First-principles data

Q: What does r2SCAN give for the (011) surface of Sc5SeS4 (Immm) (ending in half a plane of Se over Sc)?
A: The outer atoms move out from slab middle (Se) is 0.17 Å.